Calculated properties

rev-vdW-DF2 predicts that the band of the umbrella of GeH3 bonded to Si (mixed with the umbrella of GeH3 bonded to Ge; one mode per cell) at the reacting site after the step Ge2H6(g) → GeH3* + GeH3* (at neighbouring atoms of two dimers in one row (bare Si and bare Ge)) on otherwise hydrogen-saturated 2×1 silicon (001) surface (2.4 nm² supercell) (remark: not checked against measurements; the product may have lower forms) has a per-cell infrared absorption intensity for light polarized normal to the surface of 160 km/mol. PBEsol gives the band of the Hf-H stretch of HfH bonded to five C, N and O (one mode per cell) at the reacting site after the step O-Hf(C5H5)(NMe2)2* → O-HfH(C5H5)(NMe2)* + MeN=CH2 (earlier: HfCp(NMe2)3 binds at O-H and loses NMe2 as HNMe2) on (101) surface of α-cristobalite SiO₂ with 4.9 Q³ silanols/nm² (1.6 nm² supercell) (remark: not checked against measurements; the product may have lower forms) a per-cell infrared absorption intensity for light polarized normal to the surface of 120 km/mol.